DFT results

TaNb3PN3 (space group Cm) by MS0 (remark: doubtful: it includes the strain energy of another functional's geometry) -> energy of mixing from TaNb3P4 and TaNb3N4 in the Cm structure 189.7 meV/atom